Calculated properties

Co3Cu [I4/mmm] | GGA-PBE | mean atomic volume: 11 Å³/atom
orthorhombic VRu2IrO8 [Cmm2, orthorhombic] | DFT-LDA | mean atomic volume: 10 Å³/atom